DFT results

YNiO3 (R-3c) was studied in MACE-MPA-0 (machine-learned potential), where its volume per atom equals 11.0 Å^3/atom.